Simulation summary

Formula, Case, Functional, Closest approach of the molecule's C to any surface Ru atom [angstrom], "z(Hf, precursor) − z(top heavy atom, undisturbed layer) [angstrom]", net Bader charge of the adsorbed molecule [e]
"Ru (0001), bare", "(cyclopentadienyl)tris(dimethylamido)hafnium adsorbed on a full inhibitor layer of bis(dimethylamino)dimethylsilane (bound by SiMe2(NMe2)2 → SiC6H17N2* + ½ H2; 1.9 per nm²), less one molecule per cell,, 1.57 nm² periodic slab model", r²SCAN+rVV10, 2.17, -0.4, -0.46